First-principles data

Calculations on Cu2NiMnO4 [P2/m] with r2SCAN+U yield a volume per atom of 10.7 Å³/atom.

With r2SCAN, we obtain for Y₂₄AgAl₇O₄₈ [Cm, No. 8] a volume per atom of 13.2 Å³/atom.

Calculations on CaMg₈Cu₄ [I4/mmm, No. 139] with r2SCAN+rVV10 yield a volume per atom of 18.5 Å³/atom.

Calculations on Zn₂Al₃CrO₈ [R-3m, No. 166] with HSE06 yield a volume per atom of 9.6 Å³/atom.

Calculations on monoclinic cadmium orthotellurate with r2SCAN yield a volume per atom of 12.6 Å³/atom.

Calculations on Ba₈Nb₇ReO₂₈ [Cm, No. 8] with r2SCAN yield a volume per atom of 20.1 Å³/atom.

With r2SCAN+rVV10, we obtain for Sc₂Ti₃Si₄ [P2₁/c, No. 14] a volume per atom of 16.3 Å³/atom.

With r2SCAN, we obtain for TiAg₁₅ [Pmmm, No. 47] a volume per atom of 17.3 Å³/atom.